{"compound": "orthorhombic Hf0.5Zr0.5O2 between W(001) electrodes", "system": "Zr atom (bonded to 6 O at 2.07 to 2.53 Å and 1 H at 2.31 Å; bonded to the added H; 2.5 Å into the orthorhombic Hf0.5Zr0.5O2 from the electrode's outer plane that the polarization points away from) at interstitial H (1.5 Å into the orthorhombic Hf0.5Zr0.5O2 from the electrode's outer plane that the polarization points away from) in a stack", "method": "PBEsol ΔSCF on r²SCAN geometries", "remark": "atoms' shifts narrowly missed their lab check; one small model of the interface; a final state screened by an electron from the metal, up to 1 eV under the poorly screened one; the oxide's binding energies are probably too high", "difference of the Zr 3d binding energy from that of gaseous ZrF4 (the solid's counted from the Fermi level, and the gas's from the vacuum level) [eV]": -9.62}